Compound  Space group  Functional  Rigidity modulus [GPa]  Modulus of elasticity in tension [GPa]
Cu2 Lu2 O5  Pna21, #33  DFT (r2SCAN)  59  155